DFT results

Calculations on InAl2As3 (space group Imm2) (-2.4% biaxial strain in the (001) plane) with HSE12 yield a calculated band gap of 2.08 eV.